Simulation summary

GeSiCSn (P3m1) by LDA → average DOS within approximately ±0.4 eV of the Fermi level 0.186 states/eV per atom
CrGeTe2 (Pnnm, #58), -0.8% isotropic strain within the (001) plane by PBE → average DOS within approximately ±0.2 eV of the Fermi level 0.263 states/eV per atom, spin polarization near the Fermi level 98.07 %, maximum spin magnetic moment on a single atom 3.445 μ_B, strain energy per atom 0.930 meV per atom, average of the two in-plane principal stresses (tension taken as positive) -0.611 GPa
KScHf2O6 (Amm2, #38) by PBE → density ρ 6.370 g/cc, ⟨dNN⟩ 2.095 angstrom, lattice parameter a 8.200 angstrom, b lattice parameter 5.704 angstrom, lattice parameter c 5.986 angstrom, average nearest-neighbor distance at the 6-coordinate Hf site 2.088 angstrom
BiAlS3 (R3c, #161), at 1.5 GPa by PBE → computed smallest direct gap 1.847 eV
PbSi5C3Ge3 (P3m1, #156), at 4 GPa by r2SCAN (remark: doubtful) → average DOS within approximately ±0.4 eV of the Fermi level 0.260 states/eV per atom
ordered Cd0.5Zn0.5Sc2O4 (F-43m, #216) by PBEsol → density ρ 4.652 g/cc, ⟨dNN⟩ 2.077 angstrom, lattice parameter a 8.851 angstrom, average nearest-neighbor distance at the 6-coordinate Sc site 2.110 angstrom
Mn3Ag2Cu (P3m1, #156) by PET-OMat-S (machine-learned potential) (remark: without LO-TO splitting) → ω_max(Γ) 242 cm-1
Al4Sb3P (P-43m) by HSE06@PBE → computed band gap Eg 1.45 eV